compound; case; theory; remark; result
a-SiO2 with 4.1 Si-CH3 groups/nm²; etch step (*O)3Si(CH3) + H2O(g) → (*O)3Si(OH) + CH4(g) (H2O replacing CH3), initial d(Si-O) = 1.61, 1.64, 1.66 Å and d(Si-C) = 1.84 Å at the reacting Si, 1.84 Å bond broken, cell area 1.45 nm²; RPBE//r²SCAN+rVV10; "not checked against measurements; one patch of a glass that a learned potential made; one site of one small amorphous model"; adsorption energy E_ads before reaction (negative = exothermic) -0.11 eV
Si0.5Ge0.5(100)-(2×1) with one H per dimer atom; "etch step (*Ge)(*Si)SiF2 + HF(g) → (*Si)SiF3 + *GeH (HF breaking the Si-Ge back bond; once the site has reacted with 1 HF), starting bonds around one Si of the site, in Å: r(Si–F) = 1.60 and 1.60, r(Si–Si) = 2.35, r(Si–Ge) = 2.38, lateral cell area 1.22 nm²"; ωB97M-V//r²SCAN+rVV10; "not checked against measurements; one random arrangement of the alloy"; "E_ads before reaction (negative = bound) -0.17 eV; reaction energy referenced to the separated reactants -1.13 eV"
Si(100)(2×1)-F, one F atop each dimer atom; "etch step (*Ge)(*Si)(*SiF)SiF + HF(g) → (*Ge)(*Si)SiF2 + *SiHF (HF breaking the Si-Si dimer bond; Ge in place of one of the site's Si neighbours), A = 1.18 nm² per surface cell"; ωB97M-V//r²SCAN+rVV10; not checked against measurements; "E_ads before reaction (negative = bound) -0.41 eV; reaction energy referenced to the separated reactants -1.74 eV"
β-Si3N4(0001) terminated with 6.0 NH2 and 6.0 NH groups per nm²; reaction N-H* + BCl3 → N-BCl2* + HCl (first ligand exchange), lateral cell area of 1.50 nm²; ωB97M-V//r²SCAN+rVV10; not checked against measurements; "E_ads before reaction (negative = bound) -1.73 eV; ΔE_rxn from the separated reactants to the separated products -0.82 eV; product-complex energy relative to the separated reactants (products adsorbed, not yet desorbed) -0.92 eV; energy required to desorb the gaseous product 0.10 eV"
dimerized Ge(100)-(2×1) with one terminal Ge-H bond per dimer atom; etch step (*Ge)2(*GeH)GeH + H2(g) → (*Ge)2GeH2 + *GeH2 (H2 breaking the Ge-Ge dimer bond), 1.28 nm² slab model; HSE06-D3(BJ)//r²SCAN+rVV10; not checked against measurements; "adsorption energy E_ads before reaction (negative = exothermic) -0.04 eV; ΔE_rxn from isolated reactants to product -0.04 eV"
hydroxylated β-Ga2O3(010), with 5.8 terminal OH and 5.8 bridging OH per nm²; reaction O-H* + InEt3 → O-InEt2* + C2H6 (first ligand exchange), 1.37 nm² cell; HSE06-D3(BJ)//r²SCAN+rVV10; not checked against measurements; "E_ads before reaction (negative = bound) -1.28 eV; ΔE_rxn from the separated reactants to the separated products -2.20 eV; E(separated products, best site found) − E(separated reactants) -2.49 eV; product-complex energy relative to the separated reactants (products adsorbed, not yet desorbed) -2.28 eV; energy required to desorb the gaseous product 0.09 eV"
GaAs(110), with one OH on each top Ga and one H on each top As; etch step *Ga + *OH + HF(g) → *Ga-F + H2O(g) (HF turning OH into H2O), A = 1.35 nm² per surface cell; rev-vdW-DF2//r²SCAN+rVV10; "not checked against measurements; the surface is metastable, as it has a lower form"; "E_ads before reaction (negative = bound) -0.84 eV; ΔE_rxn (separated reactants → separated products) -0.38 eV; final-state energy before desorption, relative to the separated reactants -0.84 eV; E_des(product) 0.46 eV"
otherwise H-saturated Si(001)(2×1); "reaction Si2H6(g) → SiH3* + SiH3* (dissociative adsorption; SiH3 goes to the As atom and SiH3 to the Si atom) at the two atoms of one dimer (bare Si and bare As), lateral cell area of 2.36 nm²"; rev-vdW-DF2//r²SCAN+rVV10; not checked against measurements; "E_ads before reaction (negative = bound) -0.36 eV; energy of reaction, from isolated reactants to product -0.59 eV"
H-precovered AlN(0001), reaction site excepted; "reaction H2(g) + C2H5* → H* + C2H6(g) (exchange with a surface group; the molecule's H atom bonds to the surface group's C atom, and the rest of the molecule stays on the surface) at a surface Al atom, H coverage of 3/4 monolayer, adjacent Al-H group, surface supercell of 1.00 nm²"; RPBE//r²SCAN+rVV10; not checked against measurements; "E_ads before reaction (negative = bound) -0.10 eV; ΔE_rxn from the separated reactants to the separated products -0.54 eV; product-complex energy relative to the separated reactants (products adsorbed, not yet desorbed) -0.08 eV; energy required to desorb the gaseous product -0.46 eV"
β-ZrF4(-111); ligand transfer F* + Hacac → acac* + HF, which hands acac to a top Zr atom (originally bonded to 6 F), 1.80 nm² cell; r²SCAN+rVV10; not checked against measurements; "E_ads before reaction (negative = bound) -1.57 eV; ΔE_rxn (separated reactants → separated products) -0.40 eV; final-state energy before desorption, relative to the separated reactants -0.65 eV; E_des(product) 0.25 eV"
bare anatase TiO2(101); reaction HfCl4 → HfCl3* + Cl* (dissociative adsorption), 1.16 nm² cell; r²SCAN+rVV10; not checked against measurements; "E_ads before reaction (negative = bound) -2.64 eV; energy of reaction, from isolated reactants to product -1.92 eV; reaction energy at the most stable site found, from separated reactants to product -2.17 eV"
bare monoclinic HfO2(-111); ligand transfer O* + TiF4 → O-TiF3* + F*, which hands F to a top Hf atom (originally bonded to 6 O), 1.31 nm² cell; rev-vdW-DF2//r²SCAN+rVV10; not checked against measurements; "E_ads before reaction (negative = bound) -2.40 eV; reaction energy referenced to the separated reactants -2.24 eV; reaction energy from the separated reactants to the product, at the best site found -2.32 eV"